Simulation summary

When a neutral Zn vacancy (14-fold site) in TaCu2Zn3 (P4/mmm) (24-atom cell, from the pure elements) is calculated with GAM, the defect formation energy is 2.10 eV. When a neutral S interstitial in NbMo2ReS8 (Imm2) (24-atom cell, from the pure elements) is calculated with DFT-r2SCAN (remark: doubtful: it includes the strain energy of another functional's geometry), the defect formation energy is 2.81 eV.